Computed values

When the lithium calcium magnesium oxide Li6CaMg2O6 in R-3 is calculated with r2SCAN, averaged at 300 K, the mean hole mass is 2.25 mₑ. We ran r2SCAN on beta-YPS and found that its net moment is 0.0 μB per atom. We ran r2SCAN+rVV10 on Nb3TeBr7 in P3m1 and found that its theoretical Kane energy of the transition across the least direct gap is 0.07 eV. We ran strained cells' stresses (r2SCAN) on BeO in F-43m (temperature: 300, bands: hse06, carriers: holes, doping: 19) and found that its longitudinal modulus, as AMSET was given it is 446 GPa. We ran HSE06 on the calcium palladium titanium oxide Ca2PdTiO6 in R3 and found that its theoretical band gap is 3.4 eV. We ran PBEsol on the strontium platinum phosphide SrPtP in P63/mmc and found that its rise of pressure for each kelvin at fixed volume and 300 K by PBEsol is 2.68 MPa/K. When Sr2ZnBeF8 in P21 is calculated with r2SCAN, the energy of formation is -3.6 eV per atom. When the ruthenium platinum phosphide RuPtP in F-43m is calculated with r2SCAN, the resistivity at 300 K of a square wire 8 nm wide in r2SCAN is 14.3 μΩ cm. When the rubidium sodium magnesium fluoride RbNaMg2F6 in R3 is calculated with r2SCAN, the electronic permittivity is 2.01, the lowest optical vibration is 60 cm⁻¹, the highest vibration at Γ, with the longitudinal shift is 556 cm⁻¹ and the frequency of Na in step with its own copies is 122 cm⁻¹. When the rubidium gold phosphide Rb3Au3P2 in R-3m is calculated with r2SCAN+rVV10, the energy of formation is -0.6 eV per atom. When RbAc2CuTeS3 in Cmcm is calculated with r2SCAN, the density is 5.39 g/cm³, the energy above competing phases is 56 meV/atom and the cohesive energy is 4.65 eV/atom. We ran Boltzmann equation in PET-MAD, on a structure that the potential relaxed and DFT didn't on the mercury platinum oxide Hg2Pt3O8 in P63mc (temperature: 300) and found that its share of the lattice thermal conductivity that is tunnelling between modes at 300 K by the Boltzmann equation in a learned potential is 10 %, its share of the heat-carrying phonons' scattering that is by four-phonon collisions at 300 K by the Boltzmann equation in a learned potential is 6 % and its free path beyond which half of the heat is carried at 300 K by the Boltzmann equation in a learned potential is 12.4 nm. We ran optB86b-vdW on the lead mercury bromide PbHgBr3 in C2/m and found that its net moment is 0.0 μB per atom. We ran harmonic phonons in HSE06 (as a correction to r2SCAN's) on the potassium copper sulfide KCuS in Pnma (element: Cu) and found that its lowest optical phonon at Γ (negative if imaginary) by HSE06 is 28 cm⁻¹, its highest phonon at Γ without the LO shift by HSE06 is 412 cm⁻¹, its lowest phonon among the waves that double the cell (negative if imaginary) by HSE06 is 20 cm⁻¹, its most imaginary phonon (negative, or 0 if there is none) by HSE06 is 0 cm⁻¹, its top of the phonon spectrum by HSE06 is 420 cm⁻¹ and its mean phonon frequency by HSE06 is 155 cm⁻¹. We ran HSE06 on BiAl(BO3)2 in R-3 and found that its net moment is 0.0 μB per atom. When the strontium arsenide SrAs in P-6m2 is calculated with r2SCAN+rVV10, the density is 4.40 g/cm³, the energy above competing phases is 31 meV/atom and the cohesive energy is 3.77 eV/atom. When the strontium lanthanum tantalum oxide Sr2LaTaO6 in P21/c is calculated with r2SCAN, the energy of formation is -3.4 eV per atom. We ran anisotropic Eliashberg theory in PBEsol on LaCoIn5 in P4/mmm and found that its superconducting temperature by anisotropic Eliashberg theory is 0.0 K. We ran r2SCAN on the lutetium scandium ruthenium carbide Lu2ScRuC4 in Immm and found that its theoretical band gap is 0.0 eV. We ran r2SCAN+rVV10, averaged at 300 K on Na2GeSeCl2 in Pmn21 and found that its mean hole mass is 0.18 mₑ. We ran r2SCAN on KCaRhH6 in F-43m and found that its net moment is 0.0 μB per atom. We ran r2SCAN with spin-orbit coupling on La2NiIrSi2 in Imm2 and found that its mean spin splitting at the Fermi level in r2SCAN is 118 meV. When CdSb8As in Cm (non-spin-polarized) is calculated with r2SCAN+rVV10, the energy of formation is 0.0 eV per atom. When the Ba-Pd compound Ba3Pd2 in R-3m is calculated with anisotropic Eliashberg theory in PBEsol, the superconducting temperature by anisotropic Eliashberg theory is 0.0 K. When the Mg-Hg-Cd compound MgHg5Cd2 in Amm2 (non-spin-polarized) is calculated with r2SCAN, the volume is 23 Å³ per atom. When InTaS2 in P-6m2 is calculated with r2SCAN+rVV10, the share of sunlight that a flat surface absorbs is 52 %, the plasmonic quality −ε1/ε2 at 633 nm is 0.00 and the reflectance at 633 nm is 37 %. We ran r2SCAN on the thallium strontium oxide Tl2SrO2 in R-3m and found that its density is 8.25 g/cm³, its energy above competing phases is -17 meV/atom and its cohesive energy is 3.95 eV/atom. We ran r2SCAN on the potassium platinum phosphide KPtP in P213 and found that its resistivity at 300 K of a square wire 8 nm wide in r2SCAN is 65.5 μΩ cm. When Rb2Zn3Te4 in Ibam is calculated with HSE06 with spin-orbit coupling, the band gap with spin-orbit coupling in HSE06 is 2.38 eV, the spin splitting at the valence edge in HSE06 is 0.000 meV, the Rashba coefficient of the valence edge in HSE06 is 0.00 eV Å, the spin splitting at the conduction edge in HSE06 is 0.000 meV, the Rashba coefficient of the conduction edge in HSE06 is 0.00 eV Å and the valley splitting of the valence edge in HSE06 is 0.000 meV. When the lutetium iron silicide LuFe2Si2 in I4/mmm (wavelength: 633, thickness: 10) is calculated with PBEsol, for the best-conducting or the mean polarisation (remark: above a zero of ε1 at 1.68 eV that is too damped to count), the energy of the lowest plasmon for the best-conducting or the mean polarisation is 18.61 eV. When Na2Ge2AsP in R3m is calculated with PBE, the density is 3.50 g/cm³, the energy above competing phases is 16 meV/atom and the cohesive energy is 2.95 eV/atom. When the potassium titanium nickel hydride K2TiNiH6 in P-3m1 is calculated with r2SCAN+rVV10, the net moment is 0.0 μB per atom.